Simulation summary

r2SCAN meta-GGA gives the Al-decorated Σ5 (310)[001] symmetric tilt grain boundary in bcc Mo (substitutional solute on the Mo site, 6.37 atoms nm⁻²) (remark: the solute changed the boundary's structure) a minimum Al-Mo distance of 2.58 angstrom, a shortest Al-Al contact of 3.15 angstrom, an aluminum solute charge by Bader partitioning of 1.15 e and an increase in normal expansion over the pure, solute-free grain boundary of -0.17 angstrom.